Calculated properties

At the HSE06 level, the V_Al–C_Al center in corundum (aluminum(III) oxide) (charge 0, spin 1, about C1 symmetry, nucleus: Al with 6 O at 1.89 to 1.95 Å, part of the defect, 3.71 Å from the atom with the most spin) (remark: the ground state is unsure; the isotropic part lacks core polarization) shows an isotropic ²⁷Al hyperfine coupling a of -0.16 MHz and an axial ²⁷Al hyperfine coupling b (A∥ = a + 2b) of 0.22 MHz.

According to DD-PBE0 on HSE06 geometries, N_Al in wurtzite aluminium nitride (space group P63mc) (charge -2, spin 1, about Cs symmetry, nucleus: Al with 4 N at 1.88 to 1.89 Å, 4.47 Å from the atom with the most spin, mean of 2 alike) (remark: the isotropic part lacks core polarization) has an isotropic ²⁷Al hyperfine coupling a of 2.50 MHz and an axial ²⁷Al hyperfine coupling b (A∥ = a + 2b) of 0.38 MHz.